## VTa2B2 (P4/mbm, No. 127)
GGA-PBEsol results
remark: without LO-TO splitting
highest optical phonon frequency at Γ: 688 cm^-1

## Ca2SnSe3 (P-3m1)
r²SCAN results
remark: without LO-TO splitting
highest optical phonon frequency at Γ: 250 cm^-1